Simulation summary

Within LDA, ScAs3Se2Te4 [R3m] (remark: doubtful: it includes the strain energy of another functional's geometry) is found to have an E_f of -0.38 eV atom⁻¹.
Within r2SCANh, Hg3Zn3Se2S2Te2 [Cm] is found to have a mean atomic volume of 26.6 A^3/atom.
Within PET-OMat-S (machine-learned potential), cubic TiZrMoIr [F-43m, no. 216] is found to have a lowest zone-centre optic mode frequency (negative when imaginary) of 157.4 cm-1.
Within r2SCAN, ZrTi2Pt3Si3 [P3m1] (-2% biaxial strain in the (0001) plane) is found to have a (0001) out-of-plane strain of 1.673 %.
orthorhombic Rb2PbO3 [Cmc21, no. 36] was studied in PET-OMat-S (machine-learned potential), where its orientation-averaged phonon thermal conductivity at 300 K equals 1.010 W/m·K and its κl,avg (300 K, no isotope scattering) equals 1.011 W/m·K.
cubic Li4HF3 [Pm-3m, no. 221] was studied in TM, where its E_f equals -2.39 eV atom⁻¹.
rhombohedral InAlTe3 [R3c, no. 161] was studied in r2SCAN, where its elastic stiffness constant C44 equals 14.44 GPa, its ν (Hill average) equals 0.337, its longitudinal acoustic velocity (polycrystalline average) equals 3.635 km s⁻¹, its vt (polycrystal) equals 1.802 km s⁻¹ and its θD^el equals 194.4 K.
Within PBEsol, monoclinic Hf2ZrTi3N6 [C2/m, no. 12] (at a pressure of 9 GPa) is found to have a theoretical VBM–CBM gap of 0.00 eV.
rhombohedral YAl3O6 [R3, no. 146] was studied in r2SCAN, where its lattice parameter a equals 5.021 Å, its unit cell dimension c equals 13.19 Å, its density ρ equals 4.599 g/cm^3, its mean nearest-neighbor separation equals 1.903 Å, its shortest Al–neighbor distance in the first coordination shell equals 1.851 Å and its longest Al bond length in the first coordination shell equals 1.976 Å.
Within DSH, ScAl2N3 [P-6m2] (+0.75% uniaxial strain along [1-100]) is found to have a theoretical direct band gap of 4.036 eV.
Within r2SCAN+rVV10, trigonal NiRe2O8 [P-3m1, no. 164] (+3% (0001) biaxial strain) is found to have a total magnetic moment per atom of 0.18 μ_B/atom.
orthorhombic Hf2WPd [Cmmm, no. 65] was studied in r2SCAN, where its density of states N(E) averaged over approximately EF ± 0.4 eV equals 0.659 states/eV per atom.
Within MACE-MPA-0 (machine-learned potential), tetragonal LaNbO4 [I41/a, no. 88] (+1.6% (001) biaxial strain) is found to have an energy relative to the unstrained structure of 4.810 meV/atom and an average in-plane stress (tensile positive) of 3.236 GPa.
monoclinic ZrPtSe2Te2 [Pm, no. 6] was studied in HSE06+D3(BJ), where its density of states N(E) averaged over approximately EF ± 0.4 eV equals 0.102 states/eV per atom.
tetragonal Fr2NbSeI5 [I4mm, no. 107] was studied in PBEsol+SOC (remark: doubtful: it includes the strain energy of another functional's geometry), where its E_f equals -1.09 eV atom⁻¹.
Within B1WC, tetragonal Ga4NAs2Sb [I-42m, no. 121] (at a pressure of 1 GPa) is found to have a theoretical VBM–CBM gap of 1.30 eV.